Computed values

At the DFT-r2SCAN level, an O-site vacancy (V(O)) in cubic scandium(III) oxide (charge 0, atom: Sc with 5 O at 2.07 to 2.15 Å, 2.2 Å from the defect) (remark: leaves out electrons in basins with no nucleus) shows a ground-state q_Bader(Sc) of 1.82 e and a Sc Bader charge variation ΔQ with respect to the perfect lattice of -0.25 e.
At the DFT-r2SCAN level, interstitial Sc in amorphous SiO2 (defect charge +1, ensemble average over cells) (remark: a learned potential made the glass) shows a Bader net charge qB of Sc at the initial site of the migration path of 2.06 e, a total magnetisation at the starting point of the migration path of 0 Bohr magnetons, a distance from Sc to its nearest atom at the start of migration of 1.88 Å and a strain energy of the glass in the initial state of migration of 8.88 eV.